Computed values

When gallium atoms randomly occupying ruthenium lattice sites in hexagonal ruthenium (Ru) in P63/mmc, #194 (N_defects/N_sites = 3.1/100) is calculated with GGA-PBEsol, the atomic RMSD from ideal lattice sites is 0.02 angstrom and the maximum principal strain relative to the perfect crystal at equal volume, in any cell, ±2 percentage points is 0.2 %.
When an O atom (bonded to 2 In and 2 Zn; 3.32 Å from the defect) at an O vacancy (charge +2; the missing O was bonded to 4 In; nearest metals In at 2.1 Å, In at 2.3 Å, In at 2.5 Å, In at 2.6 Å and In at 3.3 Å) in amorphous oxide of In and Zn in the atomic ratio 2:1 is calculated with r²SCAN (remark: not checked against measurements; a learned potential made the glass; without the cell's charged background, about 0.2 eV higher per unit of positive charge; with the core hole its sign may differ), the initial-state O 1s core-level binding energy shift relative to the O average in the defect-free film is -0.20 eV and the initial-state ΔBE(O 1s) vs. the same atom without the defect is 0.16 eV.
When vanadium on Mo's site beside O on Te's site in free-standing monolayer 2H-MoTe2 is calculated with HSE (remark: a hybrid suits the metal reservoir poorly; a lower bound, as the guest's own compounds aren't counted; not checked against measurements), the formation energy in the neutral charge state (Mo-rich, bcc V and O2 gas as the V and O reservoirs) is -2.19 eV and the formation energy in the neutral charge state (Te-rich, bcc V and O2 gas as the V and O reservoirs) is -2.69 eV.
We ran HSE on a defect pair of a fluorine-on-oxygen substitution and a lanthanum-on-hafnium substitution in hafnon (hafnium silicate) (charge -1, spin 1/2, about Cs symmetry, nucleus: Si with 3 O at 1.64 to 1.65 Å and 1 F at 1.85 Å, with the most spin) (remark: this charge is never the stable one; the isotropic part lacks core polarization) and found that its weakest principal silicon-29 hyperfine coupling is -581 MHz, its median-magnitude eigenvalue of A(²⁹Si) is -583 MHz and its ²⁹Si principal hyperfine coupling constant of largest magnitude is -699 MHz.
We ran LC-ωPBE-D3(BJ)/SMD//B3LYP-D4 on the aqueous oxidation of the Si-P bond of SiH2(OH)-PH2 (a cluster model of phosphorus-doped silicon) by H2O2 with F⁻ (3 extra explicit H2O, preassociated etchant at 1 mol/L, multistep oxidation) (remark: this method missed its lab check) and found that its ΔG(separated reactants → reactant complex) at 25 °C is 9.6 kJ/mol, its free energy of TS1 (Si–O formation with H transfer) relative to the isolated reactants at 25 °C is 57.7 kJ/mol, its Gibbs free energy change for forming the intermediate adduct from the separated reactants at 25 °C is 54.9 kJ/mol, its Gibbs free energy of TS2 relative to separated reactants (P–O formation, Si–P cleavage, O–O cleavage and 2 H transfers, 25 °C) is 100.0 kJ/mol and its ΔG(separated reactants → product complex) at 25 °C is -408.4 kJ/mol.
When a defect pair of a carbon-on-oxygen substitution and a magnesium-on-zirconium substitution in monoclinic zirconia in P21/c, #14 (charge +1, spin 1/2, on the O site with 3 Zr at a mean 2.09 Å, about C1 symmetry, nucleus: Zr with 6 O at 2.02 to 2.33 Å and 1 C at 2.36 Å, 2.36 Å from the atom with the most spin) is calculated with r²SCAN on HSE06 geometries (remark: this charge is never the stable one), the quadrupolar coupling constant of ⁹¹Zr is 35.8 MHz and the ∫(ρ↑ − ρ↓) dV over the atom's Voronoi cell is 0.093 electrons.
We ran RPBE on rescaled r²SCAN geometries on S trapped at a vacancy of Ni in Ni3Si in Pm-3m (S next to 11 Ni and 1 Si, one Si atom moved from its own site to a site of Ni, including the vacancy's formation, S taken from S2 gas, removed Ni referred to the pure element) (remark: not checked against measurements) and found that its solution energy E_sol excluding zero-point energy is 1.78 eV and its zero-point-corrected dissolution energy (zero-point term from r²SCAN) is 1.80 eV.
When a phosphorus-on-gallium substitution in zinc-blende gallium arsenide in F-43m, #216 (charge +2, Td symmetry, atom: the defect's P, with 4 As as neighbours) is calculated with r²SCAN, the on-site force constant along the stiffest axis (all other atoms fixed) is 11.0 eV/Å², the on-site force constant along the intermediate principal axis (all other atoms fixed) is 11.0 eV/Å² and the on-site force constant along the softest direction (all other atoms fixed) is 10.9 eV/Å².
We ran HSE on a defect pair of an indium-on-gallium substitution and the nitrogen vacancy in hexagonal gallium nitride (charge +2, spin 1/2, about Cs symmetry, nucleus: Ga with 4 N at 1.94 to 1.95 Å, 3.29 Å from the atom with the most spin, mean of 2 alike) and found that its ∫(ρ↑ − ρ↓) dV over the atom's Voronoi cell is 0.004 electrons, its l = 0 projected spin population in the atom's PAW sphere is 0.001 electrons, its p contribution to the site's PAW-sphere spin magnetisation is 0.002 electrons and its atomic d spin population ρ_d (PAW sphere) is 0.001 electrons.
When the gas-phase ligand exchange Mo((CH3)3CN)2(N(CH3)2)2 + BH3 → MoH((CH3)3CN)2(N(CH3)2) + BH2N(CH3)2 is calculated with transition-state theory with Eckart tunneling on r²SCAN-D4//ωB97X-D3(BJ) (remark: not checked against measurements; in ωB97M-V at 300 °C it's limited by collisions, so only an upper bound; overstated, as the saddle lies below the reactants), the log10 of the bimolecular rate constant in cm³/(molecule·s) at 100 °C (high-pressure limit) is -9.2, the log10 of the bimolecular rate constant in cm³/(molecule·s) at 200 °C (high-pressure limit) is -9.2, the log10 of the bimolecular rate constant in cm³/(molecule·s) at 300 °C (high-pressure limit) is -9.1 and the log10 of the bimolecular rate constant in cm³/(molecule·s) at 400 °C (high-pressure limit) is -9.1.
When the gas-phase dissociative ionization e⁻ + RhCp(vtms)(CO) → RhCp(CO) + SiMe3(vinyl)⁺ + 2 e⁻ (vtms: vinyltrimethylsilane) is calculated with r²SCAN-D4//ωB97X-D3(BJ) (remark: not checked against measurements; a ground state's spin is unsure), the thermochemical onset at 0 K is 11.00 eV.
We ran HSE06 on r²SCAN geometries on B interstitial at the C core of the vacancy-type Frank partial in hexagonal silicon carbide (SiC) in P63mc, #186 (4H, 1/4[0001] Burgers vector, ⟨11-20⟩ line, (0001) fault, lowest core configuration found, one defect per 12.3 Å of dislocation line) (remark: the same calculation in r2SCAN missed its lab check in Si; the clean core has a lower form, which was corrected for; the core shifts or is rebuilt, so it depends on the defects' spacing) and found that its E_b to the dislocation (E_b > 0 attractive), E_F − E_VBM = 0.74 eV is 4.20 eV and its E_b to the dislocation (E_b > 0 attractive), E_F − E_VBM = 2.27 eV is 6.15 eV.
We ran PBE0-D3(BJ)/SMD//B3LYP-D4 with no outer waters and a literature proton hydration energy on the protolytic equilibrium [Sn(H2PO4)(OH)3(H2O)2] ⇌ [Sn(HPO4)(OH)3(H2O)2]⁻ + H⁺ in aqueous medium (ligand, in any protonation state: phosphate) (remark: the same calculation in ωB97M-V/SMD missed its lab check; the method's mean absolute error on like measurements is 4.1 log units) and found that its pKa value at 25 °C is 2.7.
We ran HSE06 on r²SCAN geometries on an O atom (bonded to 2 In and 2 Ga; 3.45 Å from the defect) at an O vacancy with one H 3.9 Å away (charge -1; as H on metal; the missing O was bonded to 1 In, 2 Ga and 1 Zn; the metals nearest to the vacant site are Ga at 1.8 Å, In at 2.0 Å, In at 2.2 Å, Zn at 2.5 Å and In at 3.2 Å) in amorphous 1:2:1 indium-gallium-zinc oxide (remark: such values missed their lab check; a learned potential made the glass; the structure isn't a minimum in HSE06; metals trap two of the electrons, and in HSE06 such forms are almost never as stable as charge +1) and found that its oxygen-17 quadrupolar coupling C_Q is 3.72 MHz.
When anatase TiO2 with 1 Dy for Ti and 1 F for O in 16 formula units (lowest arrangement found, stress-free, space group Pm, the ideal anatase cell's axes a ≤ b, single domain at 0 K and fixed strain) is calculated with r²SCAN+rVV10 with PBEsol's Born charges and ε∞ (remark: this method missed its lab check; functionals give different space groups; seems to include a switch that may be irreversible; the cell is polar, so this may be a frozen ferroelectric's response), the large-signal permittivity along b over ±1 MV/cm is 88.9, the polarization change ΔP along b under a field of 1 MV/cm applied in the stiffer sense is 5.34 μC cm⁻², the charged energy density for a b-axis field of 1 MV/cm with the dielectrically stiffer polarity is 2.60 J/cm³, the b-axis polarization induced by a 1 MV/cm field of the softer polarity is 10.23 μC cm⁻² and the energy storage density at 1 MV/cm along b, in the softer direction is 2.96 J/cm³.
When an adatom of Ti on free-standing monolayer WS2 (2H) under 2% biaxial compression is calculated with HSE, the stable defect charge q (E_F = midgap) is 1 e, the stable charge state, max. is 2 e and the q_min (stable charge states) is 0.00 e.
We ran RPBE on r²SCAN+rVV10 geometries on single In atom on freestanding monolayer 1H-WSe2 with one W and three adjacent Se atoms removed from the upper face (remark: the same calculation in r2SCAN+rVV10 missed its lab check) and found that its most favorable site energy, adatom on the perfect sheet as reference is -1.30 eV and its energy difference between the penetration transition state and an adatom on the pristine sheet, positive if the transition state is higher is -0.69 eV.
When the aqueous oxidation of the Si-H bond of Si(SiH3)2F-H (a cluster model of silicon) by ClO⁻ (3 further explicit waters, etchant at 1 mol/L, multistep oxidation) is calculated with PBE0-D3(BJ)/SMD//B3LYP-D4 (remark: this method missed its lab check; only the oxidant's O transfer was searched, and its Cl transfer may be much faster), the ΔG‡(25 °C, largest rise from reactants or any earlier minimum) is 40.6 kJ/mol and the log10 of the Eyring rate constant per bond (s⁻¹) at 25 °C and 1 M etchant is 5.7.
When a (100)-oriented surface of cubic rhodium silicide (RhSi) in P213, #198 (B20 structure, 18.7 Å slab, relaxed in the 1×1 cell, cut between atomic planes 1.43 Å apart, with Rh and Si outermost on both sides, for the Rh atom 0.80 Å below the outermost atom) is calculated with r²SCAN, the out-of-plane displacement Δz from the bulk site (positive outward) is -0.01 angstrom, the in-plane displacement from the bulk position is 0.03 angstrom, the QTAIM atomic charge is -0.78 e and the d_min(Rh-Si) is 2.453 angstrom.
When one H2 molecule in MgAl2O4 in the amorphous state (guest in the most stable position of one cell, its centre 2.37 Å from the nearest atom of the empty glass, nearest guest–host pair H–O at 2.31 Å) is calculated with r²SCAN+rVV10 (remark: not checked against measurements; a learned potential made the glass), the E(host + dissolved gas) − E(host) − E(free gas) is 0.29 eV and the zero-point energy correction to the solution energy is 0.16 eV.
When an ordered alloy formed by replacing 1 out of every 16 W atoms with Ir in tungsten (W) in Im-3m, #229 (uncharged W15Ir ordered cell, symmetry Pm-3m, pulled along [100] under uniaxial stress) is calculated with RPBE, the true stress at 13.8% elongation is 21.1 GPa and the true stress at 15% elongation is 20.2 GPa.
We ran r²SCAN on vacancy-assisted titanium migration in cubic rhodium aluminide (RhAl) in Pm-3m, #221 (substitutional on the Al site, paired with V_Al) (remark: not checked against measurements) and found that its solute–vacancy binding enthalpy at 0 K (positive when the pair is bound) is 0.09 eV.
We ran r²SCAN on an In atom (with a share of the trapped electrons; neighbours O at 2.09, 2.22, 2.28 and 2.32 Å; nearest metal In at 2.69 Å; 5.01 Å from the defect) at interstitial H (charge -1; as a hydroxyl; nearest metals Ga at 2.4 Å, Ga at 2.6 Å, In at 2.7 Å, Ga at 2.9 Å and In at 2.9 Å) in amorphous oxide of In and Ga in the atomic ratio 1:2 (remark: not checked against measurements; a learned potential made the glass; metals trap two of the electrons, and in HSE06 such forms are almost never as stable as charge +1; includes a lasting rearrangement of the glass; without the cell's charged background, about 0.2 eV higher per unit of positive charge; with the core hole its sign may differ) and found that its initial-state In 1s core-level binding energy shift relative to the In average in the defect-free film is 0.24 eV and its initial-state ΔBE(In 1s) vs. the same atom without the defect is 0.23 eV.
We ran GGA-PBEsol on a defect pair of interstitial oxygen and the aluminum vacancy in cubic ScAl in Pm-3m, #221 (remark: not checked against measurements) and found that its relative formation energy of O (most stable site = 0) under extreme Sc-rich conditions, at which a native defect forms at no energy cost is 0.02 eV, its relative formation energy of O (most stable site = 0) under extreme Al-rich conditions, at which a native defect forms at no energy cost is 0.98 eV and its formation energy relative to the most stable O site, at the midpoint of the chemical potential range is 0.50 eV.
We ran r²SCAN ΔSCF on HSE06 geometries on an O atom (bonded to 3 Hf at 2.01 to 2.15 Å; 1.7 Å from the defect's centre; 0.8 Å into the amorphous HfO2 from the SiO2/HfO2 interface nearest the channel's upper face) at an O vacancy (charge +2; 0.6 Å into the amorphous SiO2 from the SiO2/HfO2 interface nearest the channel's upper face) in a stack of HfO2/SiO2/Si(110) (remark: atoms' shifts narrowly missed their lab check; one small model of the interface; includes a wider rearrangement of the stack; a final state kept from drawing electrons into an empty level) and found that its defect-induced shift in the O 1s binding energy of the same atom is 1.00 eV.
When an In atom (bonded to 6 O; 2.96 Å from the defect) at interstitial H (charge +1; as a hydroxyl; nearest metals In at 2.5 Å, In at 2.5 Å, In at 2.8 Å, In at 3.0 Å and In at 3.1 Å) in amorphous oxide of In and Ga in the atomic ratio 2:1 is calculated with r²SCAN (remark: not checked against measurements; a learned potential made the glass; without the cell's charged background, about 0.2 eV higher per unit of positive charge; with the core hole its sign may differ), the initial-state In 1s core-level binding energy shift relative to the In average in the defect-free film is 0.47 eV and the initial-state ΔBE(In 1s) vs. the same atom without the defect is 0.12 eV.
When the gas-phase reaction CH2CCHNH2 → CH2CCH + NH2 is calculated with a collision-limit estimate on r²SCAN-D4//PBE0-D3(BJ) with Lindemann falloff (remark: not checked against measurements), the lg(k_upper / s⁻¹) at 300 °C, 100 Pa of N2 is -9.6.
When SrHfO3 perovskite with 2 In on Hf sites and 1 oxygen vacancy per 8 f.u. (lowest-energy configuration found, zero stress, space group Pm, pseudocubic axes with a ≤ b ≤ c) is calculated with GGA-PBEsol (remark: the same calculation in PBEsol on the r2SCAN+rVV10 structure missed its lab check), the electronic dielectric constant along a is 4.29, the high-frequency relative permittivity ε_∞ in the b direction is 4.50 and the high-frequency dielectric constant along c is 4.50.
When the etch step (*N)SiF3 + H2O(g) → *NH + SiF3(OH)(g) (H2O breaking the last Si-N back bond; once the site has reacted with 2 HF) on a-Si3N4 surface model with 4.3 NH2 sites and 4.3 NH sites per nm² (surface Si with pre-reaction bonds to F of 1.58, 1.58 and 1.58 Å and to N of 1.67 Å, of which the 1.67 Å one breaks, lateral cell area 1.16 nm²) is calculated with HSE06-D3(BJ)//r²SCAN+rVV10 (remark: its edge-sharing tetrahedra may be unusually reactive; one patch of a glass that a learned potential made; one site of one small amorphous model; the surface is metastable, as it has a lower form), the calculated E_g (thin slab with surface states, after the step, any gaseous product desorbed) is 4.25 eV, the highest occupied orbital energy ε_HOMO of the slab relative to E_vac (post-step, any volatile product removed) is -5.11 eV and the lowest unoccupied energy level of the slab relative to vacuum after the reaction step and removal of any gaseous product is -0.85 eV.
We ran r²SCAN on heavily doped SiGe (F-43m) with 1.56% substitution of Si by Tl ([Tl] = 3.7×10²⁰ cm⁻³) (ordered alloy, periodically repeated neutral dopants, lattice constants fixed at the undoped r2SCAN values, no SOC) (remark: not checked against measurements) and found that its doping-induced valence band edge shift (aligned at the host cores) is 0.147 eV, its unfolded spectral weight of the valence band maximum is 80 %, its thallium character of the valence band edge is 5.8 %, its E_C(doped) − E_C(undoped) with the host cores aligned is 0.025 eV, its CBM spectral weight is 98 % and its proportion of the CBM wavefunction residing on Tl is 0.5 %.
We ran r²SCAN on an Al vacancy with added 2 H near the interface of amorphous Al2O3 on amorphous InGaZnO4 (1.8 Å into the amorphous Al2O3 from interface 1) (remark: one site in one model; not checked against measurements) and found that its binding energy relative to 2 separated H interstitials 5.2 Å deep in amorphous Al2O3 (positive for binding), with the Fermi level at the a-InGaZnO4 VBM is 1.83 eV.
When a Zn atom (neighbours O at 1.96, 2.05, 2.12 and 2.30 Å; H at 1.74 Å; nearest metal Zn at 2.82 Å; 1.74 Å from the defect) at an O vacancy holding one H (charge +1; as H on metal; the missing O was bonded to 2 In and 1 Zn; nearest metals Zn at 1.9 Å, In at 2.2 Å, In at 2.5 Å, Zn at 3.2 Å and In at 3.2 Å) in amorphous oxide of In and Zn in the atomic ratio 5:1 is calculated with r²SCAN (remark: not checked against measurements; a learned potential made the glass; without the cell's charged background, about 0.2 eV higher per unit of positive charge; with the core hole its sign may differ), the initial-state Zn 1s core-level binding energy shift relative to the Zn average in the defect-free film is 0.69 eV and the initial-state ΔBE(Zn 1s) vs. the same atom without the defect is 0.85 eV.